{"compound": "Cu2O(100) with 5.6 bridging OH per nm² (a model of copper's native oxide) versus amorphous SiO2 with 4.1 OH per nm²", "system": "initial uptake of MoOF4 with no inhibitor, precursor at 10 Pa", "method": "transition-state theory on optB88-vdW//r²SCAN+rVV10 (no better than guessing on published processes)", "remark": "r2SCAN+rVV10 missed its lab check on sticking probabilities; first steps on ideal surfaces, not a film's selectivity; one patch of a glass that a learned potential made; the slab has a lower form; this approach missed its lab check on selectivity", "log10 of the uptake rate on oxidised Cu over that on SiO2 (250 °C)": 0.1, "log10 of the uptake rate on oxidised Cu over that on SiO2 (400 °C)": 0.8, "log10 of the uptake rate on oxidised Cu over that on SiO2 (550 °C)": 1.3}